DFT results

Formula, Symmetry, Case, Theory, Remark, Result
intermediate minimum on the potential energy surface for the gas-phase ligand exchange RhCl3 + Ga(CH3)3 → Rh(CH3)Cl2 + Ga(CH3)2Cl, -, "singlet, with both the old and the new bonds", PW6B95-D3(BJ)//ωB97X-D3(BJ), not checked against measurements; a ground state's spin is unsure, H − H(separated reactants) at 298 K -135.8 kJ mol⁻¹
rhombohedral diantimony tritelluride, -, Ti interstitial, HSE06, "an unsure finite-size correction; a lower state may be missing; spin-orbit coupling matters here, and is left out; less sure for a partly filled d or f shell; a charge may not be stable; this method missed its lab check", (3+/2+) charge transition level above the VBM 0.18 eV
CuAu-I ordered InGaAs2, P-4m2, "Si on In's site next to a vacancy of In, an ordered alloy, in its lowest form at each charge", HSE06, not checked against measurements, "(-/2-) charge transition level above the VBM 0.47 eV; pressure dependence of the (-1/-2) level above EV, d(ET − EV)/dP 7 meV/GPa; pressure dependence of the (-1/-2) level depth below EC, d(EC − ET)/dP 97 meV/GPa"
unpassivated AlN(10-10) surface, -, "etch step (*F)(*NH)AlF2 → the surface without it + AlF3(g) (AlF3 leaving; once the site has reacted with 3 HF), 0.93 nm² cell", HSE06-D3(BJ)//r2SCAN+rVV10, not checked against measurements; the initial surface has a lower form, energy change on reaction to the separated products 2.90 eV
amorphous Ga-Zn oxide (Ga:Zn = 5:1), -, "O atom (neighbours Ga at 1.86 Å (which has 3 O), Ga at 1.87 Å (4 O), Ga at 2.18 Å (4 O); 2.77 Å from the defect) at an O vacancy with one H 2.4 Å away (charge -1; as H on metal; the missing O was bonded to 2 Ga and 1 Zn; the metals nearest to the vacant site are Ga at 1.5 Å, Zn at 1.7 Å, Ga at 2.1 Å, Ga at 2.6 Å and Ga at 2.9 Å)", r2SCAN ΔSCF, "not checked against measurements; a learned potential made the glass; metals trap two of the electrons; without the cell's charged background, about 0.2 eV higher per unit of positive charge", ΔBE(O 1s) relative to the O mean in the defect-free film -0.53 eV
non-crystalline Al2O3 carrying 7.2 fluorine atoms per nm² of surface, -, "C atom (bonded to 3 H and Al; one of 2 alike) of intact adsorbed AlMe2(OiPr), coverage 0.90 per nm²", r2SCAN on r2SCAN+rVV10 geometries, "one small patch, and a learned potential made the glass; the surface is metastable, as it has a lower form; a bond of the surface opens", "C Bader charge (ground state) -0.75 e; final-state partial charge on C from Bader analysis, including the charge of the core hole -1.37 e; increase in the adsorbate's Bader electron population with the core hole (an overestimate of the charge transfer) 0.06; full span of initial-state C 1s XPS shifts within the set of like atoms (highest − lowest) 0.06 eV"
H-terminated Si(100)-(2×1) (one H per dimer atom), -, "etch step F2(g) → F (on the site's neighbour Si) + F (on the site's neighbour Si), with the surface's Si-Si and As-Si parted (the first reaction of F2 near the Si-Si back bond of (*Si)2(*SiH)SiH; doped with As; As in place of a subsurface Si, two bonds from the site), 1.18 nm² cell", RPBE//r2SCAN+rVV10, "not checked against measurements; a state is metallic, and so sensitive to the k-mesh; for very heavy doping, and the dopant's effect is uncertain by about 0.1 eV", ΔE (separated reactants → product) -6.26 eV
"hydroxylated monoclinic HfO2(-111), with 2.3 terminal OH and 2.3 bridging OH per nm²", -, "reaction O-GaEt2* + H2O → O-GaEt(OH)* + C2H6 (co-reactant's ligand exchange; following O-H* + GaEt3 → O-GaEt2* + C2H6; the grafted Ga is bonded to one O and one OH of the surface), 1.31 nm² cell", HSE06-D3(BJ)//r2SCAN+rVV10, r2SCAN+rVV10 missed its lab check on barriers; a higher saddle may lie on the way; the barrier may be largely the molecule's release from another site; the saddle covers only a later part of the step; the saddle covers only part of the step, reverse barrier from the adsorbed products 1.95 eV
non-crystalline In-Ga oxide of metal composition In:Ga = 1:1, -, "O atom (bonded to 2 In and 1 Ga; 2.51 Å from the defect) at an O vacancy (charge 0; the missing O was bonded to 1 In and 2 Ga; nearest metals Ga at 1.5 Å, Ga at 1.7 Å, In at 2.3 Å, In at 3.5 Å and In at 3.6 Å)", LAK on r2SCAN geometries, such values missed their lab check; a learned potential made the glass, ¹⁷O C_Q 5.26 MHz
"wz-ZnO(10-10) surface, modified from bare by replacing O with 2 F (6.0 nm⁻²)", -, "recoil ejection of ZnF from the surface, kick along the outward normal to the group ZnF as a whole with ligands that it shared with its neighbours, which has 1 Zn-O, 2 Zn-F and 1 F-Zn bonds to the surface and whose Zn lies 0.75 Å below the highest atom, 1.34 nm² cell at 0 K", r2SCAN molecular dynamics, "not checked against measurements; may be off, as the trajectory didn't conserve energy well; the fragment may still share charge with the slab where its flight was stopped; the threshold for a recoil of one of its atoms alone could be quite different", Eth (Zn ejected as ZnF2) 11.8 eV
clean GaN(10-10) slab, -, "C atom (in C4H10AlO; bonded to 3 H and C; one of 2 alike) of reacted AlMe2(OiPr) (split into C4H10AlO (on Ga and N) and CH3 (on Ga)), coverage 1.01 per nm²", PBEsol ΔSCF on r2SCAN+rVV10 geometries, "its lab check passed, but had no case like this; other products may be lower", "C 1s binding energy (referenced to the vacuum level of the adsorbate-free surface, calibrated to one measured line) 289.72 eV"
titanium disilicide, "Fddd, #70", "F randomly substituted for Si, 2.9 per 100 lattice sites, or 4% of the Si sites", PBEsol, -, N(EF) 0.38 states/(eV atom)
a-SiCN:H with 21 at.% H (modeled as Si46N32C26H28), -, "reaction Si-H + H2 → Si-H + H2 of one molecule with one Si-H bond, at one 1.46 Å bond picked as typical, with the attacked Si bonded to 1 H and 3 N, and the leaving H to 1 Si", r2SCAN+rVV10, the glass is a bond-switching model; this glass's gap and easiest reactions may be those of defects, ZPE correction to the energy of the unreacted molecule next to the bond (relative to the free gas and bare glass) 0.11 eV
3C-gallium monophosphide, -, "P vacancy, net spin 0 μB at charge +1 and 1 μB at charge 0", r²SCAN, "one charge is never the lowest (negative U); one vibration describes it poorly; the carrier changes its orbital on the way; from an extrapolated curve; such barriers missed their lab check, and real ones can be far lower", classical electron capture barrier at charge +1 from the configuration coordinate diagram 0.20 eV
one H2 molecule on free-standing graphene with a four-atom hole (one C and its three neighbours), -, -, transition-state theory on r2SCAN+rVV10, "not checked against measurements; rough, by a factor of ten or more; no tunnelling", "decadic logarithm of the sheet penetration rate (s⁻¹ per opening, from free gas at 1 bar, 25 °C) -13.9; log10(A/s⁻¹) for barrier crossing through the sheet, per pore, from the gas at 1 bar and 25 °C 3.9; decadic logarithm of the sheet penetration rate (s⁻¹ per opening, from free gas at 1 bar, 400 °C) -2.5; log10(A/s⁻¹) for barrier crossing through the sheet, per pore, from the gas at 1 bar and 400 °C 5.3"
Mo3Si, Pm-3n, B migration by the interstitial mechanism, PBEsol on rescaled r2SCAN geometries, not checked against measurements, activation barrier for 3D migration neglecting zero-point vibrational energy 0.34 eV; energy barrier to diffusion in 3D with zero-point vibrational energy from r2SCAN 0.30 eV